{"compound": "aqueous species Sn(H3SiO4)(OH)4(H2O)⁻", "system": "octahedral, singlet, ligand bound by 1 O, protonated at O ×3; ligand, in any protonation state: silicate", "method": "ωB97M-V/SMD//B3LYP-D4 with no outer waters", "Sn partial atomic charge (IAO) [e]": 1.94, "IAO fragment charge of the H3SiO4 ligand [e]": -0.81, "q_IAO(H2O ligand) [e]": 0.16, "mean IAO partial charge on the OH ligands [e]": -0.57, "intrinsic atomic orbital (IAO) charge of the most positive hydrogen [e]": 0.434}